First-principles data

compound & case & functional & remark & result \\
\hline
bare TiN(100) & inhibitor layer of (dimethylamino)dimethyl(3,3,3-trifluoropropyl)silane (bound by SiMe2(C2H4CF3)(NMe2) → SiC7H15NF3* + ½ H2), 1.78 nm² cell & rev-vdW-DF2//r2SCAN+rVV10 & r2SCAN+rVV10 missed its lab check on layers' densities and losses; this layer may not form & saturation coverage (until sites run out or further molecules gain over 0.5 eV less than the first) 1.7 molecules per nm² \\
bare cubic-phase TaN(100) with a distortion & inhibitor layer of butylphosphonic acid (bound by BuPO3H2 → PC4H10O3* + ½ H2), 1.54 nm² supercell & rev-vdW-DF2//r2SCAN+rVV10 & r2SCAN+rVV10 missed its lab check on layers' densities and losses; its electronic state is in doubt; r2SCAN+rVV10's magnetism here may be an artefact & saturation coverage (until sites run out or further molecules gain over 1.9 eV less than the first) 5.2 molecules per nm² \\
Ru (10-10), bare & inhibitor layer of butanethiol (bound by BuSH → C4H9S* + ½ H2), 0.92 nm² supercell & optB88-vdW//r2SCAN+rVV10 & r2SCAN+rVV10 missed its lab check on layers' densities and losses; its electronic state is in doubt & saturation coverage (until sites run out or further molecules gain over 2.0 eV less than the first) 6.5 molecules per nm² \\
amorphous HfO2 film surface with an areal OH density of 6.7/nm² & inhibitor layer of (dimethylamino)dimethyl(3,3,3-trifluoropropyl)silane (bound by SiMe2(C2H4CF3)(NMe2) + H* → SiC5H10F3* + C2H7N), 1.19 nm² supercell & rev-vdW-DF2//r2SCAN+rVV10 & r2SCAN+rVV10 missed its lab check on layers' densities and losses; one patch of a glass that a learned potential made & saturation coverage (until sites run out or further molecules gain over 0.5 eV less than the first) 1.7 molecules per nm² \\